Calculations on a Sb_Zr center in K2Li2ZrTe4 in C2 (1 of 4 replaced) with r²SCAN yield a total spin moment m_s of the cell of 1 Bohr magnetons and a maximum spin magnetic moment on a single atom of 0.123 Bohr magnetons. With WC, we obtain for Co6Mg3Al2Si in Immm (remark: doubtful: it includes the strain energy of another functional's geometry) a mixing enthalpy with respect to Fm-3m Co2MgSi and Fm-3m Co2MgAl of -19.93 meV atom⁻¹. Calculations on a Ta_Pd center in pyrite-type palladium diselenide (1 of 8 replaced) with HSE yield a computed electronic gap between occupied and empty levels of 0.000 eV. Calculations on MnAuZn2 in I-4m2 with GGA-PBEsol yield a formation energy of -0.1 eV/atom. Calculations on a Cu_Pd center (next to 4 Mo and 8 Pd) in MgMoPd6 in P4/mmm (1 of 24 replaced) with r²SCAN (remark: doubtful) yield a ΔE_sub of 0.2 eV. With r²SCAN, we obtain for an O_F center in FrRhF6 in R-3 (1 of 18 replaced) a ΔE_sub of 2.1 eV. Calculations on Cu substituting for Cr in WCr4Ga in F-43m (1 in 16) with GGA-PBEsol yield a density of states within about 0.4 eV of the Fermi energy of 0.739 states/eV per atom. With DFT-LDA, we obtain for Hf2ZrNi3Ga3 in Amm2 a computed bandgap of 0.0 eV. With TASK, we obtain for the (010) surface of MgPb2Sn2Se5 in Imm2 (film 12.0 angstroms in thickness) an EA of 2.7 eV. Calculations on the (100) surface of Pd2InSb in P21/c (film 7.9 angstroms in thickness) with GGA-PBEsol yield a surface energy per unit area of 1.2 J m⁻². With HSE, we obtain for a neutral V_Cd center (site 6 of 6) in Cd6S2SeTe3 in P3m1 (supercell of 36 atoms) a computed largest spacing between adjacent energy levels near the Fermi level of 1.006 eV, a computed electronic gap between occupied and empty levels of 0.000 eV, a total spin moment m_s of the cell of 0.000 Bohr magnetons and a maximum spin magnetic moment on a single atom of 0.035 Bohr magnetons. Calculations on a neutral Te_Se center (site 2 of 4) in HfZrSe2Te2 in P3m1 (48-atom host supercell, chemical potentials taken from the elemental phases) with r2SCAN+D3(BJ) yield a defect formation enthalpy ΔH_f of 0.8 eV. With HSE, we obtain for Ta4IrRuAl6 in P-3m1 a computed bandgap of 0.0 eV. With EAM (force field), we obtain for the (100) surface of Au5Ag2Al in Pbam (film 8.4 angstroms in thickness) a surface energy per unit area of 1.2 J m⁻². With DFT-LDA, we obtain for a Si_Sb center in indium antimonide (InSb) in P3m1 (1 of 18 replaced) (remark: doubtful: it includes the strain energy of another functional's geometry) a ΔE_sub of 1.0 eV. With HISS, we obtain for La3Se4 in I-43d a density of states within about 0.4 eV of the Fermi energy of 0.593 states/eV per atom. Calculations on In3Te2SeS in P-1 with DFT-LDA yield a density of states within about 0.4 eV of the Fermi energy of 0.260 states/eV per atom. Calculations on a neutral V_Cd center in Mg2CdSn3O6 in Cm (48-atom host supercell, chemical potentials taken from the elemental phases) with r2SCAN+D3(BJ) yield a defect formation enthalpy ΔH_f of 4.5 eV. With r²SCAN, we obtain for an Ir_Cu center in spinel GeCu2O4 (1 of 8 replaced) a ΔE_sub of 2.3 eV. With DD-PBE0, we obtain for a Re_V center (5-fold site) in vanadium pentoxide (V2O5) in P-1 (1 of 8 replaced) a computed electronic gap between occupied and empty levels of 1.270 eV, a total spin moment m_s of the cell of 2 Bohr magnetons and a maximum spin magnetic moment on a single atom of 0.875 Bohr magnetons. With rVV10, we obtain for α-arsenic telluride a lattice parameter a of 14.54 Å, a lattice constant b of 4.137 Å, a c-axis lattice parameter of 10.18 Å and a conventional unit-cell parameter β of 96.65 deg. In experiments on it, a = 14.4 Å (300 K, on the paper's own axes). With DFT-LDA, we obtain for a neutral In vacancy (site 3 of 3) in In4GaAl3P8 in Cm (32-atom cell, from the pure elements) (remark: doubtful: it includes the strain energy of another functional's geometry) a defect formation enthalpy ΔH_f of 3.5 eV. Calculations on a 2D form of SnB2O3F2 in P31m (1-layer) with optB88-vdW yield a computed E_g^dir of 4.231 eV. With PBEsol+D3(BJ)-ATM, we obtain for the (001) surface of neptunium antimonide (NpSb) in Fm-3m (film 18.4 angstroms in thickness) a WF of 4.2 eV.